Computed values

PbHg₄SiP₄ (space group Amm2, #38) was studied in r2SCAN (remark: doubtful: the cell's symmetry or starting geometry may have kept it from a lower structure), where its electronic DOS in a window of about ±0.2 eV centered on the Fermi energy equals 0.287 states/eV per atom.
ReWV₂Zr₂ (space group C2/m, #12) was studied in WC, where its electronic DOS in a window of about ±0.2 eV centered on the Fermi energy equals 0.806 states/eV per atom.
Within rev-vdW-DF2, Ni2Sb2S3Se3 (space group R3) is found to have an electronic DOS in a window of about ±0.2 eV centered on the Fermi energy of 0.588 states/eV per atom.
Within PBEsol, a free-standing 2D crystal of ordered NbS₀.₅Se₁.₅ is found to have an electronic DOS in a window of about ±0.2 eV centered on the Fermi energy of 0.800 states/eV per atom.
Within r2SCAN, TiLuSi (space group P4/nmm, #129) is found to have an electronic DOS in a window of about ±0.2 eV centered on the Fermi energy of 0.790 states/eV per atom.
AgIr (space group Cmmm, #65) was studied in PBEsol, where its electronic DOS in a window of about ±0.2 eV centered on the Fermi energy equals 1.023 states/eV per atom and its average band velocity magnitude at EF equals 4.003 10⁵ m/s.
Within PBEsol, AgLa₃ (space group P6₃/mmc, #194) (at 1 GPa) is found to have an electronic DOS in a window of about ±0.2 eV centered on the Fermi energy of 1.250 states/eV per atom.
cubic elpasolite VKRb₂F₆ was studied in LAK, where its electronic DOS in a window of about ±0.2 eV centered on the Fermi energy equals 0.757 states/eV per atom, its spin polarization ratio near the Fermi energy equals 100 % and its highest spin magnetic moment among all atomic sites equals 1.869 μB.
Nb₃W₂ (space group Fmmm, #69) (+2% biaxial strain in the (001) plane) was studied in PBE, where its electronic DOS in a window of about ±0.2 eV centered on the Fermi energy equals 0.769 states/eV per atom.
Within revPBE, ordered Sc₂FeIn₀.₅Al₀.₅ (space group Pmmm, #47) (+2.4% biaxial strain in the (010) plane) is found to have an electronic DOS in a window of about ±0.2 eV centered on the Fermi energy of 0.394 states/eV per atom.
Within MS2, GaBePt₂ (space group Fm3̄m, #225) is found to have an electronic DOS in a window of about ±0.2 eV centered on the Fermi energy of 0.454 states/eV per atom and an average band velocity magnitude at EF of 7.267 10⁵ m/s.
CrNbTa₂N₄ (space group P3m1, #156) (+3.6% biaxial strain in the (0001) plane) was studied in PBE (remark: doubtful), where its electronic DOS in a window of about ±0.2 eV centered on the Fermi energy equals 0.495 states/eV per atom, its energy relative to the unstrained structure equals 28.09 meV per atom and its ⟨σ∥⟩ (tension positive) equals 8.598 GPa.
NiPdGe (space group P4/nmm, #129) was studied in PBE, where its electronic DOS in a window of about ±0.2 eV centered on the Fermi energy equals 0.164 states/eV per atom.
FeCoNi (space group I4mm) was studied in revTPSS, where its electronic DOS in a window of about ±0.2 eV centered on the Fermi energy equals 1.005 states/eV per atom, its average band velocity magnitude at EF equals 2.778 10⁵ m/s, its spin polarization ratio near the Fermi energy equals -70.02 % and its highest spin magnetic moment among all atomic sites equals 2.684 μB.
Ga2Cu (space group P4/mmm) was studied in PBE, where its electronic DOS in a window of about ±0.2 eV centered on the Fermi energy equals 0.352 states/eV per atom and its average band velocity magnitude at EF equals 10.68 10⁵ m/s.
CdSiP2 (space group P3m1) (on the lattice of GeSiP2) was studied in rVV10, where its electronic DOS in a window of about ±0.2 eV centered on the Fermi energy equals 0.737 states/eV per atom and its average band velocity magnitude at EF equals 3.866 10⁵ m/s.